First-principles data

With transition-state theory on HSE06-D3(BJ)//r2SCAN+rVV10, we obtain for the ligand transfer F* + Zn(C2H5)2 → C2H5* + ZnF(C2H5), which hands C2H5 to a top Al atom (originally bonded to 5 F) on α-AlF₃(01-12) (CN = 5 site) (1.92 nm² cell) (remark: r2SCAN+rVV10 missed its lab check on barriers; a lower path may exist; the products lie above the transition state) a log10 k (k in s⁻¹) at 150 °C, starting from the adsorbed state of 4.3, a log10 k (k in s⁻¹) at 250 °C, starting from the adsorbed state of 5.8 and a log10 k (k in s⁻¹) at 350 °C, starting from the adsorbed state of 6.9.
Calculations on the reaction GeH3C4H9(g) → GeH2C4H9* + H* (dissociative adsorption) at the two atoms of one dimer (bare Ge and bare Ge) on clean (001) surface of germanium with 2×1 periodicity (2.56 nm² cell) with transition-state theory on rev-vdW-DF2//r2SCAN+rVV10 (remark: r2SCAN+rVV10 missed its lab check on barriers) yield a log10 k (s⁻¹) for barrier crossing from the adsorbed state, 300 °C of 6.9, a log10 k (s⁻¹) for barrier crossing from the adsorbed state, 400 °C of 7.6 and a log10 k (s⁻¹) for barrier crossing from the adsorbed state, 500 °C of 8.2.
Calculations on the reaction Fe(CO)5 → Fe(CO)4* + CO (neutral ligand's displacement) on hydroxylated m-HfO₂(-111) (2.3 terminal OH nm⁻², 2.3 bridging OH nm⁻²) (1.31 nm² cell) with transition-state theory on rev-vdW-DF2//r2SCAN+rVV10 (remark: not checked against measurements) yield a log10 k (s⁻¹) for barrier crossing from the adsorbed state, 300 °C of 2.0 and a log10 k (s⁻¹) for barrier crossing from the adsorbed state, 400 °C of 3.7.
Calculations on the reaction O-GeH3* + NH3 → O-GeH2(NH2)* + H2 (co-reactant's ligand exchange; following O-H* + Ge2H6 → O-GeH3* + GeH4; the grafted Ge is bonded to one O of the surface; GeH3 = germyl) on α-cristobalite SiO₂(101) surface with 4.9 single silanol groups/nm² (1.63 nm² cell) with transition-state theory on HSE06-D3(BJ)//r2SCAN+rVV10 (remark: r2SCAN+rVV10 missed its lab check on barriers) yield a log10 k for the surface reaction of the adsorbed reactant (k in s⁻¹, 300 °C) of -4.8 and a log10 k for the surface reaction of the adsorbed reactant (k in s⁻¹, 400 °C) of -2.6.